Al₅InN₆(010) (space group C2/m), film thickness 13.3 Å by PBE0@PBE -> IP 5.60 eV
In2GaAs3, (11-20) film, about 11 Å thick ({110} on the underlying cubic axes), with N for the outermost As by DFT (PBE) -> IP 4.74 eV
Al2InGa3Sb6 (space group P31m), (10-10) surface, 6.6 Å film by DFT (PBEsol) -> IP 5.00 eV
BiSbTe₃ (space group R3m), freestanding sheet, 2-layer by r2SCAN+D3(BJ) (remark: doubtful) -> IP 4.95 eV
Pb₄S₂SeTe(100) (space group C2/m), film thickness 14.1 Å by DFT (PBE) -> IP 5.36 eV
CdSe₂Zn(112̄0) (space group P3m1), film thickness 10.3 Å by PBEsol+D3(BJ) -> IP 5.73 eV
Ag₃CsS₂(100) (space group C2/m), film thickness 7.3 Å by PBE+D4 -> IP 4.07 eV
BaF₈PbSn₂, freestanding sheet by DFT (PBE) -> IP 6.02 eV
Ge2PBr, neutral P-on-Br antisite in a sheet, under +2% of biaxial strain in its plane, 32-atom cell by DFT (PBEsol) (remark: doubtful) -> IP 5.40 eV
Bi2Te3 (space group R-3m), sheet, 2 layers by PBE+D3(BJ) -> IP 4.98 eV; vs measured: Bi2Te3 (R-3m): ionisation energy 5.3 eV (photoemission threshold)
1T-HfSe2 (space group P-3m1), sheet, 1 layer by DFT-LDA -> IP 5.67 eV
anatase titanium dioxide(110), film thickness 6.6 Å by DFT (PBEsol) -> IP 6.47 eV; vs measured: TiO2 (anatase, I41/amd): ionisation energy 7.3 eV (valence band maximum relative to vacuum)
wurtzite GaP (space group P63mc), (10-10) surface, 13.3 Å film by DFT (PBEsol) -> IP 5.20 eV; vs measured: GaP (F-43m): ionisation energy 6 eV (approximate)
AsIn₂N(112̄0) (space group P3m1), film thickness 7.9 Å by DFT (PBE) -> IP 4.93 eV
Ge2SbInS5 (space group P3m1), sheet, 1 layer by r2SCAN+SOC (remark: doubtful) -> IP 5.62 eV
lead(II) oxide (PbO) (space group Pmn2₁), freestanding sheet, 1-layer slab by r2SCAN+rVV10 -> IP 4.94 eV
Cd₅S₃SeTe(112̄0) (space group R3m), film thickness 4.2 Å by PBE+D3(BJ) -> IP 5.78 eV
Mo₂S₃Te (space group Cm), freestanding sheet, 2-layer by DFT-LDA (remark: doubtful) -> IP 4.35 eV
potassium chloride (KCl), (110)-cut slab, around 11 Å in thickness by r2SCAN meta-GGA -> IP 6.05 eV
Sb2SeTe2 (space group R3m), sheet, 2 layers by vdW-DF-C09 (remark: doubtful) -> IP 5.60 eV
zinc-blende indium nitride(110), film thickness 7.1 Å by DFT (PBE) -> IP 5.21 eV
rock-salt barium selenide(110), film thickness 4.7 Å by PBE+D3 -> IP 4.27 eV; vs measured: BaSe (cubic, Fm-3m): ionisation energy 4.7 eV (298 K, photoelectric threshold)
zinc metasilicate (ZnSiO₃) (space group C2/m), (100) face, film thickness 17.8 Å by AM05 -> IP 6.21 eV
NaNbO₂(112̄0) (space group P6₃/mmc), film thickness 7.4 Å by DFT (PBE) -> IP 2.60 eV